DFT results

Crystal & Space group & Case & Theory & Remark & Result \\
\hline
atomic Co adsorbed on Si-terminated CoSi2(111) precovered with 16.1 Si per nm² & - & 1.12 nm² cell & r2SCAN+rVV10//rev-vdW-DF2 & the same calculation in rev-vdW-DF2 missed its lab check on clean surfaces & formation energy referenced to solid Co 0.69 eV; change in adsorption energy relative to the clean surface (positive = weaker binding) 0.98 eV \\
Sc2AlSi2 & P4/mbm, No. 127 & crystal structure from r2SCAN & HSE06 & - & ballistic conductance per unit area across the (001) plane 0.362 ×10¹⁵ S/m²; ballistic conductance per unit area across the (100) plane 0.322 ×10¹⁵ S/m²; ballistic conductance per unit area across the (110) plane 0.300 ×10¹⁵ S/m²; ballistic conductance per unit area across the (101) plane 0.343 ×10¹⁵ S/m²; ballistic conductance per unit area across the (111) plane 0.336 ×10¹⁵ S/m² \\
gas-phase dissociative ionization e⁻ + EtOH → CH2OH + CH3⁺ + 2 e⁻ & - & parent molecule: ethanol & B2GP-PLYP-D3(BJ)//ωB97X-D3(BJ) & this method's mean absolute error is over its lab check's limit & thermochemical threshold E_th(0 K) 13.35 eV \\
In2O3(111) (bixbyite, fluorinated, bridging F at 3.4 nm⁻²) & - & surface F atom (bonded to 2 In; 0.3 Å below the surface's top heavy atom; one of 3 alike) & r2SCAN on r2SCAN+rVV10 geometries & - & F Bader charge (ground state) -0.78 e; Bader charge of F with the core hole (hole charge included) -0.04 e \\
SiCl on Co(0001) & - & cell cross-section 0.85 nm^2 & optB88-vdW//rev-vdW-DF2 & not checked against measurements; the program warned about an electronic state & average formation energy per adsorbate at a coverage of 8.2 nm⁻², relative to gas-phase SiH4, HCl and H2 -1.99 eV \\
anatase TiO2 with 1 Mg for Ti and 2 F for O in 16 formula units & - & lowest arrangement found, stress-free, space group C2, the ideal anatase cell's axes a ≤ b & PBEsol & not checked against measurements; includes local shifts around the defects & mean Ti polar displacement ⟨u_a⟩ 0.008 angstrom; b component of the average Ti polar displacement 0.008 angstrom; average polar displacement of Ti along c 0.000 angstrom; point-charge polarization with formal ionic charges 2.2 μC/cm2 \\
gas-phase ligand exchange Rh(acac)(cod) + BH3 → RhH(cod) + BH2OC(CH3)(CHC(CH3)(O)) & - & acac: acetylacetonate, cod: 1,5-cyclooctadiene & ωB97X-D3(BJ) & - & first reactant's reacting Rh–O bond length 2.05 angstrom; Mayer's bond order for the reacting rhodium-oxygen bond in the first-listed reactant 0.70; Hirshfeld atomic charge on rhodium in reactant 1 0.34 e; B–H bond length (reacting bond, second reactant) 1.20 angstrom; BO_Mayer(B–H) of the reacting bond in reactant 2 0.98; Hirshfeld (stockholder) charge of boron in the second reactant 0.18 e \\
clean strained Si(001)-(2×1), ε_∥ = +1.5% & - & reaction Ga (adatom) + Si (top layer) → Ga (top layer) + Si (adatom) (an adatom's exchange into the top layer), periodic surface cell, 2.44 nm² & r2SCAN+rVV10 & not checked against measurements; a bare dimer is flat rather than buckled in some state; its electronic state is in doubt; on this stretched face a flat dimer may be lower & forward activation energy 1.29 eV; reverse reaction barrier 0.87 eV; ΔE‡_overall, largest rise from any state to a subsequent one 1.29 eV \\
monoclinic hafnium(IV) oxide & P21/c, No. 14 & pair made of C substituting for O and Lu substituting for Hf (C_O–Lu_Hf), charge +2, at a 3-fold site of O, C1 symmetry, local vibrational mode: the 2nd highest of 2, mainly a stretch of O-C & PBEsol at r2SCAN's lattice & its lab check passed, but had no case like this & vibrational frequency in the harmonic approximation 902 cm⁻¹ \\
wurtzite Al0.75Sc0.25N with 8.33% Ga on the cation sublattice & - & (0001)-oriented film at -1% biaxial strain, single Al32Sc12Ga4N48 special quasirandom structure, monodomain & LDA & the same calculation in r2SCAN+rVV10 missed its lab check & substrate-clamped piezoelectric constant d33,f in the out-of-plane direction 7.49 pm/V \\
amorphous In-Ga-Zn-O (In:Ga:Zn = 4:1:1) & - & O atom (bonded to 4 In; 3.25 Å from the defect) at an O vacancy holding one H (charge +1; as H on metal; the missing O was bonded to 3 In and 1 Zn; nearest metals Zn at 1.9 Å, In at 2.1 Å, In at 2.2 Å, In at 2.4 Å and In at 3.6 Å) & r²SCAN & such values missed their lab check; a learned potential made the glass & C_Q (e²qQ/h) of ¹⁷O -2.97 MHz; η_Q 0.79 \\
3-layer stack of BN in Ab Bc Ca stacking & - & sites labeled bottom to top, uppercase for anions, carriers induced equally by top and bottom gates, Fermi-Dirac occupations at 300 K, frozen geometry & r2SCAN+rVV10 & not checked against measurements & share of the doped holes in layer 1 from the bottom at p_2D = 0.3×10¹³ cm⁻² 0.87; share of the doped holes in layer 2 from the bottom at p_2D = 0.3×10¹³ cm⁻² 0.12; share of the doped holes in layer 3 from the bottom at p_2D = 0.3×10¹³ cm⁻² 0.01 \\